Simulation summary

a bilayer of H-WSeTe (Se-W-Te from the bottom) on H-WSeTe (Te-W-Se from the bottom) in AbA BcB stacking, sites lettered from the bottom, anions in capitals by r²SCAN+rVV10 (remark: not checked against measurements) -> sheet density of electrons donated by the lower layer to the upper layer 2.03 ×10¹² cm⁻²